Calculated properties

* BiAl3O6 (space group Pm): DFT (PBE) formation energy -2.30 eV/atom
* ordered HgSe$_{0.5}$Te$_{0.5}$ (space group P$\bar{4}$m2, no. 115), -1.5% axial strain in the [001] direction: Stillinger-Weber (force field) lowest zone-centre optic mode frequency (negative when imaginary) 58.23 cm⁻¹